HSE06 gives ruthenium at an interstitial site in diamond cubic silicon (charge +1, spin 1/2, about D2d symmetry, nucleus: Si with 4 Si at 2.35 to 2.38 Å and 1 Ru at 2.77 Å, 2.77 Å from the atom with the most spin, mean of 2 alike) a net unpaired spin inside the atomic Voronoi polyhedron of 0.015 electrons, a p-projected spin magnetization within the atom's PAW sphere of -0.003 electrons and a d-projected spin magnetization within the atom's PAW sphere of 0.006 electrons.